r2SCAN gives the Ti-Mo-Au compound Ti$_{2}$MoAu (space group #123) a real part of the dielectric function at 633 nm of 9.7 and an imaginary part of the dielectric function at 633 nm of 32.